Calculated properties

## BiInSc4N2 in P-6m2, V_In (q = 0) center, pure-element reservoirs, 32-atom supercell
DFT (LDA) results
remark: doubtful: it includes the strain energy of another functional's geometry
energy of formation: 2.40 eV

## CuSO4, neutral Cu vacancy in a sheet, 24-atom cell
WC results
ionization potential: 7.71 eV

## Ti4V2C3N3 in P4mm, neutral Ti vacancy (site 2 of 4), 48-atom cell, from the pure elements
DFT-HSE06 results
remark: doubtful: it includes the strain energy of another functional's geometry
energy of formation: 6.82 eV

## EuCl2 in Pnma
vdW-DF2 results
maximum local spin moment: 6.663 Bohr magnetons

## Ni3PdPt2 in P3m1
DFT-HSE06 results
net magnetic moment μ: 0.67 μB/atom

## GaInPd2 in P4/mmm
DFT-r2SCAN results
heat of formation: -0.57 eV/atom

## Mo3Nb2Ta(010) slab in Amm2, 9.6 Å thin film
r²SCAN+SOC results
vacuum work function: 3.76 eV

## AlLaGeO5 in C2/c, F_O center (3-fold site), sublattice concentration 1/20
DFT-PBEsol results
energy of substitution: 1.04 eV

## Bi3Ca2 in C2/m
DFT-r2SCAN results
atomic volume: 32.4 Å³ per atom

## Sr3La3Si4 in C2, neutral Sr vacancy (12-fold site), 30-atom cell, from the pure elements
r²SCAN+SOC results
remark: doubtful: it includes the strain energy of another functional's geometry
energy of formation: 1.75 eV

## Fe2Pd8Ag in C2/m
DFT-PBEsol results
polycrystalline longitudinal sound velocity: 4.924 km/s
polycrystalline transverse sound velocity: 2.409 km/s
Debye temperature from elastic wave velocities: 331.5 K

## Sc3RhAl3Si2 in P-62m, (10-10) surface, 17.1 Å film
DFT-PBEsol results
DOS near E_F (about ±0.2 eV): 0.391 states/eV per atom

## AlAg14Mg in Amm2, V_Ag (q = 0) center (site 4 of 7), 32 atoms per supercell
AM05 results
remark: doubtful
DOS near E_F (about ±0.4 eV): 0.301 states/eV per atom

## Ag8Sc2Ca3SrGe6 in Fmm2
DFT-r2SCAN results
heat of formation: -0.34 eV/atom

## Zn3Hg2Cd2Te7 in Cm, V_Te (q = 0) center (site 5 of 7), pure-element reservoirs, 42-atom supercell
DFT-HSE06 results
remark: doubtful: it includes the strain energy of another functional's geometry
energy of formation: 1.89 eV

## Ni2DyP2 in I4/mmm
HISS results
DOS near E_F (about ±0.2 eV): 0.195 states/eV per atom
spin polarization P close to the Fermi level: 2.87 %
maximum local spin moment: 5.032 Bohr magnetons

## CuAg2PO4 in P1, V_Cu (q = 0) center, 32 atoms per supercell
DFT-r2SCAN results
maximum local spin moment: 0.295 Bohr magnetons

## PdYMg, (001) surface slab, thickness: approx. 13 Å, indexing: ordered cell
DFT-HSE06 results
DOS near E_F (about ±0.2 eV): 0.624 states/eV per atom

## Mo3Ta2 in R-3m
MS-PBEl results
DOS near E_F (about ±0.4 eV): 0.494 states/eV per atom

## Au2PdNi3Ta2 in C222
DFT-r2SCAN results
average distance from Ni to its 12 nearest neighbors: 2.723 angstrom

## Sc2YSb3(100) slab in I4/mmm, 8.4 Å thin film
DFT (LDA) results
remark: doubtful: it includes the strain energy of another functional's geometry
surface formation energy: 1.23 J/m^2

## In2Sc2K3CsO8 in C2/m
DFT-r2SCAN results
average electron effective mass: 0.37 m_0

## Sn2Pd4YMg(10-10) slab in R-3m, 6.7 Å thin film
r²SCAN+SOC results
DOS near E_F (about ±0.2 eV): 0.501 states/eV per atom

## NiMg7O8 in P4/mmm, V_O (q = 0) center (site 3 of 4), pure-element reservoirs, 32-atom supercell
DFT-PBEsol results
energy of formation: 6.67 eV